Simulation summary

According to LAK on r²SCAN geometries, a Ga atom (bonded to 4 O; 3.95 Å from the defect) at interstitial H (charge +1; as a hydroxyl; nearest metals In at 2.4 Å, Ga at 2.5 Å, In at 2.6 Å, Ga at 3.0 Å and Ga at 3.4 Å) in a-In-Ga-O (cation ratio In:Ga = 1:5) (remark: such values missed their lab check; a learned potential made the glass; the sign means little, as η is near 1) has a quadrupole coupling C_Q of ⁷¹Ga of -3.1 MHz. At the r²SCAN level, a Ga atom (bonded to 4 O; 3.59 Å from the defect) at an O vacancy holding one H (charge +1; as H on metal; the missing O was bonded to 3 Ga; nearest metals Ga at 2.0 Å, Ga at 2.4 Å, Ga at 2.5 Å, Ga at 3.1 Å and Zn at 3.5 Å) in a-Ga-Zn-O (cation ratio Ga:Zn = 5:1) (remark: such values missed their lab check; a learned potential made the glass) shows a quadrupole coupling C_Q of ⁷¹Ga of -17.0 MHz and a field-gradient asymmetry η of 0.58. According to r²SCAN, a Ga atom (neighbours O at 1.87, 1.87 and 1.91 Å; H at 1.51 Å; nearest metal In at 2.96 Å; 1.51 Å from the defect) at an O vacancy holding one H (charge -1; as H on metal; the missing O was bonded to 2 In and 1 Ga; nearest metals Zn at 1.7 Å, In at 2.0 Å, In at 2.5 Å, Zn at 3.0 Å and Ga at 3.5 Å) in amorphous InGaZnO4 cooled from the melt at 270 K/ps (remark: such values missed their lab check; a learned potential made the glass; it may ionize in a larger cell; metals trap two of the electrons, and in HSE06 such forms are almost never as stable as charge +1) has a quadrupole coupling C_Q of ⁷¹Ga of -39.0 MHz and a field-gradient asymmetry η of 0.33. According to LAK on r²SCAN geometries, a Ga atom (bonded to 5 O; to 4 O without the defect; 3.62 Å from the defect) at an O vacancy holding one H (charge -1; as H on metal; the missing O was bonded to 3 Ga; nearest metals Ga at 1.5 Å, Ga at 1.7 Å, Ga at 2.2 Å, Ga at 2.9 Å and Ga at 3.4 Å) in a-Ga2O3 (remark: such values missed their lab check; a learned potential made the glass; metals trap two of the electrons, and in HSE06 such forms are almost never as stable as charge +1; includes a lasting rearrangement of the glass; the sign means little, as η is near 1) has a quadrupole coupling C_Q of ⁷¹Ga of -9.1 MHz.